Simulation summary

CoNiSi2 [P21], (001) surface, 13.3 Å film | vdW-DF2 (remark: doubtful: it includes the strain energy of another functional's geometry) | E_surf 0.6 J/m²
CuNbO3(11-20) surface [R-3c, rhombohedral], t_film = 10.3 Å | DFT-PBEsol | E_surf 0.7 J/m²
LiTaO3 [Cmcm], (010) surface, 3.8 Å film | DFT-PBEsol | E_surf 3.2 J/m²
B19 MoIr(100) surface, t_film = 6.7 Å | r2SCAN+rVV10 (remark: doubtful: it includes the strain energy of another functional's geometry) | E_surf 3.1 J/m²
Si2CGe(010) surface [Cm, monoclinic], t_film = 8.5 Å | RPBE (remark: doubtful: it includes the strain energy of another functional's geometry) | E_surf 0.8 J/m²
HfTiSi4 [C2/m], (001) surface, 19.2 Å film | DFT (LDA) (remark: doubtful: it includes the strain energy of another functional's geometry) | E_surf 1.8 J/m²
ZrPtSi [F-43m], (110) surface, 6.4 Å film | PET-OMAD-S (machine-learned potential) | E_surf 2.1 J/m²
TiPtSi2(010) surface [Pmn21, orthorhombic], t_film = 16.4 Å | PET-OMat-S (machine-learned potential) | E_surf 1.5 J/m²
CoCu(11-20) surface [P-6m2, hexagonal], t_film = 4.9 Å | DFT-PBEsol | E_surf 2.3 J/m²
MoPAs [Cmc21], (110) surface, 12.4 Å film | DFT-r2SCAN (remark: doubtful: it includes the strain energy of another functional's geometry) | E_surf 1.8 J/m²
CuBiS2(010) surface [Pnma, orthorhombic], t_film = 7.8 Å | DFT-PBEsol | E_surf 0.4 J/m²
orthorhombic NiGe(010) surface, t_film = 7.0 Å | DFT-PBE | E_surf 1.4 J/m²
ordered Ga0.2Al0.8As(100) surface [Imm2, orthorhombic], t_film = 4.1 Å | RPBE (remark: doubtful: it includes the strain energy of another functional's geometry) | E_surf 0.5 J/m²
fluorite-type NiSi2(110) surface, t_film = 3.8 Å | DFT-PBE (remark: doubtful: it includes the strain energy of another functional's geometry) | E_surf 1.3 J/m²
BaAu2PbO4(010) surface [C2/m, monoclinic], t_film = 7.6 Å | MACE-MPA-0 (machine-learned potential) | E_surf 0.3 J/m²
Pd3Ag(100) surface [I4/mmm, tetragonal], t_film = 7.8 Å | EAM (force field) | E_surf 1.4 J/m²
TiSiO4(010) surface [Cmmm, orthorhombic], t_film = 6.3 Å | DFT-PBEsol | E_surf 0.8 J/m²
ordered CdS0.5Se0.5(11-20) surface [R-3m, rhombohedral], t_film = 4.0 Å | DFT-PBE | E_surf 0.3 J/m²
beta-WP2(010) surface, t_film = 22.3 Å | revPBE (remark: doubtful: it includes the strain energy of another functional's geometry) | E_surf 1.2 J/m²
NiCu2Al4(11-20) surface [R3m, rhombohedral], t_film = 5.5 Å | DFT-PBE | E_surf 1.2 J/m²
D022 VAl3(100) surface, t_film = 7.5 Å | DFT-r2SCAN | E_surf 2.1 J/m²
Ga2AsCl(010) surface [Pmn21, orthorhombic], t_film = 8.4 Å | r2SCAN+D3(BJ) (remark: doubtful: it includes the strain energy of another functional's geometry) | E_surf 0.8 J/m²
B2AsSb [P3m1], (11-20) surface, 5.3 Å film | DFT-PBEsol (remark: doubtful: it includes the strain energy of another functional's geometry) | E_surf 1.2 J/m²
RuFe(110) surface [Pm-3m, cubic], t_film = 10.5 Å | DFT-PBE | E_surf 2.3 J/m²